crystal; system; method; remark; result
ordered Hf0.5Zr0.5SnSe4; two-dimensional (2D) nanosheet; LDA; doubtful: it includes the strain energy of another functional's geometry; energy of mixing from ZrSnSe4 and HfSnSe4 as such sheets 0.066 meV/atom
scheelite hafnium germanate; chlorine incorporated on the oxygen sublattice, 1 of 16 replaced; SevenNet-l3i5 (machine-learned potential); -; substitution energy 4.2 eV